Calculations on YAu4GaAl2 (R-3m) with r²SCAN yield a width of the energy range where the principal components of Re ε differ in sign of 0.00 eV and a ⟨ε2^inter⟩ (800–2500 nm) of 40.

Calculations on HfZr3Ni2 (Fmm2) with r²SCAN yield a width of the energy range where the principal components of Re ε differ in sign of 0.00 eV and a ⟨ε2^inter⟩ (800–2500 nm) of 65.